compound & symmetry & system & functional & remark & result \\
\hline
wurtzite GaN & P63mc & Co_i migration, path: the lowest for long-range travel within one plane, charge +2 & HSE06 hybrid DFT & not checked against measurements & migration barrier 1.32 eV; volume of migration, defined as +∂Em/∂p 4.5 Å^3 \\
single Rh adatom on the Si-terminated surface of the MnP-type RhSi(011) slab & - & most stable bulk-truncated termination & r2SCAN meta-GGA & this method missed its lab check on pure metals' adatoms; may include the magnetism of the slab's underside; uses lower magnetic states in which it wasn't relaxed & hopping barrier along [100] 1.47 eV; ΔEf + ΔEm for diffusive transport along [100], stoichiometric crystal at 300 °C 2.88 eV; barrier height for migration crosswise to [100] 1.15 eV; total activation energy of diffusion (E_form + E_mig), direction perpendicular to [100], stoichiometric crystal at 300 °C 2.56 eV \\
NiSi & Pnma & Cu migration by the interstitial mechanism, axes b < a < c & PBEsol on r2SCAN geometries & not checked against measurements & activation energy for migration in the [010] direction 1.53 eV; in-plane migration barrier, (100) plane 1.79 eV; Em (3D) 1.79 eV; solution energy at the highest saddle point, relative to bulk Cu 3.26 eV; true interstitial energy above the ground-state configuration on a host lattice site 0.24 eV; activation energy for migration as a true interstitial, with no stop on a host atom's site 1.54 eV \\
c-In2O3 & - & Na_i migration, path: the lowest for long-range travel, charge +1 & DFT (PBEsol) & not checked against measurements & migration barrier 1.13 eV \\
Ta & Im-3m & vacancy-mediated aluminum diffusion on the tantalum sublattice, path: the lowest for long-range travel & r2SCAN meta-GGA & - & migration barrier 0.90 eV \\
baddeleyite-type HfO2 & - & vacancy-mediated fluorine diffusion on the oxygen sublattice, path: the lowest for long-range travel within one plane, charge +1 & HSE06 hybrid DFT & not checked against measurements & migration barrier 3.09 eV \\
vacant Al site on the Al-terminated (001) facet of Ru2Al3 (structure type Os2Al3) & - & most stable bulk-truncated termination & DFT (PBEsol) & the same calculation in r2SCAN missed its lab check on pure metals' adatoms; uses lower magnetic states in which it wasn't relaxed & migration barrier 1.42 eV; diffusion activation energy Q = E_f + Em, stoichiometric crystal at 300 °C 3.22 eV \\
Al3Sc & Pm-3m & Ta migration by the vacancy mechanism, on Al's site, paired with a vacancy of Al & RPBE on r2SCAN geometries & not checked against measurements; sensitive to the numerical settings; activation energies built on it missed their lab check & Em (3D) 1.46 eV; highest saddle-point energy for solute jumps, relative to the most stable solute–vacancy pair 1.46 eV \\
the Si adatom on Si-terminated C54 TiSi2(111) & - & ideal cut, with a the shortest axis and c the longest & DFT (PBEsol) & the same calculation in r2SCAN missed its lab check on pure metals' adatoms; another, rearranged cut of this plane is lower; the path runs obliquely to this direction & hopping barrier along [-110] 0.53 eV; ΔEf + ΔEm for diffusive transport along [-110], stoichiometric crystal at 300 °C 0.91 eV; ΔE_mig (∥ [-110], relative to lowest metastable state on path) 0.44 eV; barrier height for migration crosswise to [-110] 0.53 eV; total activation energy of diffusion (E_form + E_mig), direction perpendicular to [-110], stoichiometric crystal at 300 °C 0.91 eV; barrier height for diffusion across [-110] (lowest metastable state on the path taken as zero) 0.44 eV \\
cubic Sc2O3 & - & vacancy-mediated boron diffusion on the scandium sublattice, path: the lowest for long-range travel, charge -3 & r2SCAN meta-GGA & not checked against measurements & migration barrier 2.74 eV \\
NiAl & Pm-3m & vacancy-assisted cobalt migration, Ni-site substitutional–vacancy pair, vacancy also on the Ni site & RPBE on r2SCAN geometries & not checked against measurements; an upper bound; activation energies built on it missed their lab check & Em (3D) 2.83 eV; highest saddle-point energy for solute jumps, relative to the most stable solute–vacancy pair 2.75 eV \\
TiC & Fm-3m & Ag migration by the vacancy mechanism, on Ti's site, paired with a vacancy of Ti & PBEsol on r2SCAN geometries & not checked against measurements; a lower path may be missing; activation energies built on it missed their lab check & Em (3D) 5.88 eV; highest saddle-point energy for solute jumps, relative to the most stable solute–vacancy pair 5.88 eV \\
Zr & P63/mmc & vacancy-assisted aluminum migration, Zr-site substitutional–vacancy pair, vacancy also on the Zr site & optB86b-vdW on r2SCAN geometries & not checked against measurements & in-plane migration barrier, (001) plane 1.01 eV; upper-bound activation energy for migration in three dimensions 1.07 eV; highest saddle-point energy for solute jumps, relative to the most stable solute–vacancy pair 1.01 eV; solute–vacancy binding energy (positive = attractive) -0.01 eV \\
Si2N2O & Cmc21 & Zn_i migration, path: the lowest for long-range travel along one line, charge 0 & HSE06 hybrid DFT & not checked against measurements & migration barrier 0.48 eV; volume of migration, defined as +∂Em/∂p 1.1 Å^3; rate of change of the diffusion barrier with equibiaxial tensile strain in the (001) plane -58 meV/%; strain derivative of the migration barrier for uniaxial stress along [100] (tensile strain positive) -1 meV/% \\
atomic Pd(ads) on the Pd/Si-terminated (10-10) plane of Fe2P-type Pd2Si & - & most stable bulk-truncated termination & DFT (PBEsol) & the same calculation in r2SCAN missed its lab check on pure metals' adatoms; a lower path may exist; the crystal distorts easily, so it may depend on the cell & barrier height for migration crosswise to [001] 1.81 eV; total activation energy of diffusion (E_form + E_mig), direction perpendicular to [001], stoichiometric crystal at 300 °C 2.11 eV \\
Nb2N & P-31m & vacancy-assisted molybdenum migration, Nb-site substitutional–vacancy pair, vacancy also on the Nb site & RPBE on r2SCAN geometries & not checked against measurements; a lower path may be missing; activation energies built on it missed their lab check & in-plane migration barrier, (001) plane 3.11 eV; highest saddle-point energy for solute jumps, relative to the most stable solute–vacancy pair 3.11 eV \\